First-principles data

1. Ba2 O1 Sn1 Sr1 (P4/mmm, no. 123): DFT-r2SCAN max. Γ phonon freq. (computed cell) 209.1 cm⁻¹
2. Bi2 Rh1 (C2/m, no. 12): PBEsol+DMFT largest long-lived d-shell local moment in the paramagnetic state 0.050 μ_B, largest equal-time local magnetic moment of any d shell 1.129 μ_B, quasi-particle mass in units of the bare band mass 1.068
3. ordered Mn₃In₀.₅Ga₀.₅C (Fm3̄m, no. 225), uniaxial [001] strain of +2%: DFT-HSE06 average volume per atom 15 Å3/atom
4. ordered Ru₂NiAl₂.₅Ga₀.₅ (I4/mmm, no. 139): DFT-PBEsol electronic density of states near the Fermi level (within about 0.4 eV) 0.585 states/eV per atom, Hill-averaged shear modulus G_H 106.8 GPa, Hill Young's modulus E_H 272.2 GPa, ΔE_mix vs. P4/mmm Ru₂NiAl₃ and P4/mmm Ru₂NiGa₃ 1.653 meV atom⁻¹, Hill-averaged Poisson ratio 0.275, speed of sound (longitudinal, polycrystalline) 6.612 km/s
5. Cl3 Ge1 H4 N1 (R3, no. 146), under 2 GPa: evGW@r²SCAN computed E_g (direct) 2.859 eV
6. Ba2 F6 Zn1 (P3̄m1, no. 164), uniaxial [0001] strain of -1.5%: N12 computed E_g (direct) 6.545 eV
7. Mn5 N2 Ni1 Sn2 (I4/mmm, no. 139): WC total magnetic moment per atom 1.5 μ_B/atom
8. Mg2CuGaSe4 (I-42m), +2.4% uniaxial strain along [110], other dimensions held: DFT-r2SCAN minimum optical phonon frequency ω_min at the Γ point (imaginary modes negative) 67.23 cm⁻¹, one-third of the trace of the high-frequency dielectric tensor 6.167, n_avg (long-wavelength limit, mean over directions) 2.483
9. Cd2 Hg1 S2 Te1 (I4̄m2, no. 119): Stillinger-Weber (force field) B_0 55 GPa
10. Co2 Nb1 Ti1 (Fm3̄m, no. 225): DFT-r2SCAN average volume per atom 14 Å3/atom
11. Al1 Ir1 Mg1 Zr1 (F4̄3m, no. 216): DFT-HSE06 computed E_g (direct) 2.030 eV
12. YTlGeBr6 (P312): DFT-HSE06 formation energy per atom -1.4 eV atom⁻¹